DFT results

Task: estimate the r2SCAN+rVV10 result for the reaction Sn-O + H2 → Sn-H + H-O of one molecule with one Sn-O bond in glassy SnO$_{2}$ (at one 1.93 Å bond picked for a low transition state and for a low product, with the attacked Sn bonded to 5 O, and the leaving O to 2 Sn at an angle of 128° to the bond, with the molecule beside it, before it reacts) (remark: a learned potential made the glass).
Answer: internuclear distance r between the attacked tin and the leaving oxygen 1.93 Å, interatomic distance from the attacked Sn center to the attacking H of the reacting molecule 2.17 Å, distance of the transferred hydrogen from the incoming molecule's attacking hydrogen 0.76 Å and distance between the leaving O and the transferred H 2.38 Å